Computed values

Task: estimate the BEEF-vdW on rev-vdW-DF2 geometries result for an ordered monolayer of the carboxylic acid C5H10O2 (R-COOH → RCOO* + ½ H2, R = butyl) on clean θ-TaN(0001) (Ta-terminated) (3.84 molecules per nm², 2 per cell) (remark: not checked against measurements; the uncoated surface has a lower, rebuilt form; a carboxylate has bent over, and binds through its carbon too).
Answer: reaction energy per molecule (from the uncoated surface and the gas, negative if favourable) -2.92 eV

Q: What does harmonic transition-state theory on r2SCAN+rVV10//rev-vdW-DF2 give for SiH$_3$CH$_3$* dissociation into SiH$_2$CH$_3$* and H* on the Si-terminated (112) surface of tetragonal MoSi$_2$ with 12.1 preadsorbed O atoms per nm² (1.24 nm² cell) (remark: the same calculation in rev-vdW-DF2 missed its lab check on clean surfaces' barriers; the surface itself rearranges; the layer has a lower arrangement that the search missed; may include a further rebuilding of the surface)?
A: The log10 of the forward rate constant in s⁻¹ (200 °C) is -3.1, the log10 of the forward rate constant in s⁻¹ (300 °C) is -0.4, the log10 of the forward rate constant in s⁻¹ (400 °C) is 1.6 and the log10 of the backward rate constant in s⁻¹ (300 °C, per site at unit coverages) is -1.2.

Q: What does finite-field PBEsol give for those unreacted Si-H bonds that were held in place (14 per cell) around the step Cl* + H* → HCl(g) (with one atom from each of two neighbouring top atoms that aren't dimerised (SiH-Cl and SiH-H); each site atom also has an outer H) on Si (001) (2×1 phase, H-capped elsewhere) (2.4 nm² cell) (remark: not checked against measurements; the product may have lower forms; each bond is taken as a local mode)?
A: The summed infrared intensity of their stretches (after the step, field normal to the surface) is 188 km/mol.

Q: What does PBEsol ΔSCF on r2SCAN+rVV10 geometries give for an N atom (in C7H12HfNO2; bonded to 2 C and Hf; accepting an H bond from O) of the adsorbed product of the step O-Hf(C5H5)(NMe2)2* + H2O2 → O-Hf(C5H5)(NMe2)(OOH)* + HNMe2 (earlier: HfCp(NMe2)3 binds at O-H and loses NMe2 as HNMe2) on (101) face of alpha-cristobalite SiO$_2$ carrying 4.9 hydroxyls per square nanometre as single silanols (coverage 0.61 per nm²) (remark: not checked against measurements; the product may have lower forms)?
A: The core-level N 1s binding-energy shift (relative to N bonded to 2 C and Hf in gaseous HfCp(NMe2)3, a mean over 3 such atoms) is 0.33 eV.

Q: What does ωB97M-V/SMD//B3LYP-D4 give for the first intermediate in the aqueous cleavage of the Si-Sb bond of SiF3-SbH2 (a cluster model of antimony-doped silicon) by OH⁻ (3 further explicit waters, etchant at 1 mol/L, associative path; at this point: adduct)?
A: The Si-Sb Wiberg bond order (bond to the leaving group) is 0.86, the intrinsic atomic orbital charge on the central Si is 1.66 e, the intrinsic atomic orbital charge on the leaving Sb is 0.06 e and the Si-O Wiberg bond order (new bond) is 0.70.

Q: What does PBE0-D3(BJ)/SMD//B3LYP-D4 give for oxalic-acid-induced cleavage of the Zn-O bond in the Zn(OH)(H$_2$O)$_2$-OGa(OH)$_2$(H$_2$O) cluster model of an In, Ga, Zn or Sn oxide (e.g. IGZO or ITO), in aqueous solution (3 further explicit waters, etchant at 1 mol/L, a path on which the metal first binds the new group) (remark: this method missed its lab check; the change with temperature is unreliable; the metal has fewer neighbors than in many solids, so may react far more easily than its film; the metal may hold too few waters; ωB97M-V's barriers on metals are below measured ones; forms with a further bridge, which can be much lower, were left out)?
A: The log10 of the Eyring rate per bond in s⁻¹ (80 °C, 1 mol/L of etchant) is 8.6.

Task: estimate the r2SCAN on r2SCAN+rVV10 geometries result for a C atom (in a molecule with no bond to the surface; bonded to H and 2 C; one of 2 alike) of intact adsorbed pyrrole on amorphous HfO$_2$ bearing 6.7 OH groups per square nanometer (coverage 0.84 per nm²) (remark: one small patch, and a learned potential made the glass).
Answer: Bader charge of C (ground state) 0.05 e, Bader charge of C (with the core hole, counting its charge) -1.23 e, adsorbate's gain of Bader electrons with the core hole (which overstates the charge transfer) 0.11 and range of the initial-state C 1s shifts over the like atoms (highest less lowest) 0.10 eV

Task: estimate the RPBE//r2SCAN+rVV10 result for the reaction 1/2 O2(g) → O(surface) on O/Ir(111) with 23.6 O atoms nm⁻² adsorbed on the originally clean surface (0.76 nm² cell) (remark: r2SCAN+rVV10 missed its lab check; a rebuilt layer, which a real surface needn't reach; r2SCAN+rVV10's magnetism here may be an artefact).
Answer: mean reaction energy (from zero up to this coverage) -0.63 eV and mean reaction energy (from 15.7 per nm² up to this coverage) -0.34 eV

Task: estimate the ωB97M-V/SMD//B3LYP-D4 result for Mo-O bond breaking by Cl⁻(aq) in MoO$_3$ modeled as a MoO$_2$(OH)-OMoO$_2$OH cluster (3 further explicit waters, etchant at 1 mol/L, a path on which the metal first binds the new group) (remark: this method missed its lab check; includes the metal's uptake of water; the metal may hold too few waters; forms with a further bridge, which can be much lower, were left out).
Answer: electronic energy of the reactant complex relative to the separated reactants -92.6 kJ/mol, electronic energy of the first transition state relative to the separated reactants (Mo-Cl forms) -74.4 kJ/mol, electronic energy of the intermediate relative to the separated reactants (with the bond whole and a new group other than water on the metal) -95.5 kJ/mol and electronic energy of the product complex relative to the separated reactants -76.6 kJ/mol

Task: estimate the r2SCAN on HSE06 geometries result for a defect pair of a lanthanum atom occupying a hafnium lattice site and a gallium atom occupying a hafnium lattice site (LaHf–GaHf) in HfZrO$_4$ (Pc, monoclinic) (polar orthorhombic phase, Hf and Zr in alternate (001) planes, charge -1, spin 1/2, about C1 symmetry, nucleus: O with 1 Ga at 1.93 Å, 1 O at 2.09 Å, 1 Zr at 2.13 Å and 1 La at 2.44 Å, 2.09 Å from the atom with the most spin) (remark: this charge is never the stable one; in a test radical the isotropic part was over 25% off the all-electron value).
Answer: isotropic ¹⁷O hyperfine coupling a -91.2 MHz and axial ¹⁷O hyperfine coupling b (A∥ = a + 2b) -69.3 MHz

Task: estimate the PBEsol on HSE06 geometries result for Mg on In's site next to a vacancy of P in zinc-blende InP (F-43m) (charge +1, spin 1/2, about C3v symmetry, nucleus: P with 4 In at 2.55 to 2.56 Å, 6.31 Å from the atom with the most spin, mean of 6 alike) (remark: this charge is never the stable one; the isotropic part lacks core polarization; in a test radical the isotropic part was over 25% off the all-electron value).
Answer: isotropic ³¹P hyperfine coupling a 16.0 MHz and axial ³¹P hyperfine coupling b (A∥ = a + 2b) 1.40 MHz

Task: estimate the RPBE on r2SCAN+rVV10 geometries result for Ca single atom on a free-standing 1H-WSe$_2$ monolayer with a single O-for-Se substitution in the top Se layer (remark: the same calculation in r2SCAN+rVV10 missed its lab check).
Answer: binding energy (at its deepest site, against the free atom, positive if bound) 0.85 eV, energy relative to the free atom (at the transition state for passing through) 3.63 eV, energy relative to an adatom on the pristine sheet (at its deepest site) -0.80 eV and energy relative to an adatom on the pristine sheet (at the transition state for passing through) 3.69 eV

Task: estimate the r²SCAN result for a defect pair of a nitrogen vacancy and a sulfur atom occupying a nitrogen lattice site (VN–SN) in wurtzite AlN (P6$_3$mc, hexagonal) (in its lowest form at each charge) (remark: not checked against measurements).
Answer: relaxation volume (charge -1, Fermi level at the valence band top) 14.3 Å³, relaxation volume (charge -1, Fermi level at the conduction band bottom) 7.6 Å³, slope of the formation energy with tensile biaxial strain in the (001) plane (charge -1, Fermi level at the valence band top) -335 meV/%, slope of the formation energy with tensile strain under uniaxial stress along [100] (charge -1, Fermi level at the valence band top, minimum over orientations) -174 meV/% and slope of the formation energy with tensile strain under uniaxial stress along [100] (charge -1, Fermi level at the valence band top, maximum over orientations) -70 meV/%

Task: estimate the HSE06-D3(BJ)//r2SCAN+rVV10 result for the etch step (*P)2(*PH)GaCl → the surface without it + GaCl(g) (GaCl leaving; once the site has reacted with 1 HCl) on pristine GaP(110) surface (1.25 nm² cell) (remark: not checked against measurements; a spin crossing wasn't calculated; a structure isn't fully relaxed; it's only for a move to another site; its electronic state is in doubt; the saddle may be that of another motion).
Answer: activation barrier 3.40 eV and reverse barrier (from the adsorbed products) 1.29 eV

Q: What does LAK on r2SCAN geometries give for an O atom (bonded to 2 Ga and 1 Zn at 1.84 to 1.99 Å) in a-In–Ga–Zn–O with cation ratio In:Ga:Zn = 1:3:2 (defect-free, quenched sample 8) (remark: such values missed their lab check; a learned potential made the glass)?
A: The quadrupole coupling C_Q of ¹⁷O is 3.79 MHz.

Q: What does HSE give for an iridium atom occupying a germanium lattice site (IrGe) in rutile GeO$_2$ (charge 0, spin 1/2, about D2h symmetry, nucleus: Ir with 6 O at 1.94 to 1.97 Å, part of the defect and with the most spin)?
A: The net spin on the atom (in its Voronoi cell) is 0.693 electrons, the net s spin on the atom (in its PAW sphere) is 0.044 electrons, the net p spin on the atom (in its PAW sphere) is 0.004 electrons and the net d spin on the atom (in its PAW sphere) is 0.697 electrons.